DFT results

MACE-MPA-0+D3(BJ) (machine-learned potential) run on MgSnO2 (space group P4mm) finished: energy difference ΔE with respect to the Imma ordered configuration = 35.20 meV per atom